Calculated properties

compound; space group; functional; result
PdSe6Br2; P-1, no. 2; r2SCAN+rVV10; "isotropic shear modulus μ (Hill approximation) 10.17 GPa; Hill-averaged Young's modulus 26.27 GPa; Poisson's ratio from the Hill-averaged bulk and shear moduli 0.292"
HgZn3Se3Te; Imm2; Stillinger-Weber (force field); "isotropic shear modulus μ (Hill approximation) 26.83 GPa; Hill-averaged Young's modulus 70.74 GPa; Poisson's ratio from the Hill-averaged bulk and shear moduli 0.318; longitudinal sound velocity v_l (polycrystalline) 4.026 km s⁻¹; transverse wave speed c_T in a polycrystalline solid 2.079 km s⁻¹; elastic Debye temperature θ_D 235.6 K"
Pt3AgIn2; P4/mmm, no. 123; PET-OMAD-S (machine-learned potential); "isotropic shear modulus μ (Hill approximation) 41.05 GPa; Hill-averaged Young's modulus 113.5 GPa; elastic constant C11 197.7 GPa; elastic constant C12 132.7 GPa; elastic constant C13 149.5 GPa; elastic constant C33 194.3 GPa"
CsRbLiSb; P2_1/m, no. 11; DFT (PBEsol); "isotropic shear modulus μ (Hill approximation) 6.36 GPa; Hill-averaged Young's modulus 16.44 GPa; Poisson's ratio from the Hill-averaged bulk and shear moduli 0.293; longitudinal sound velocity v_l (polycrystalline) 2.450 km s⁻¹; transverse wave speed c_T in a polycrystalline solid 1.325 km s⁻¹"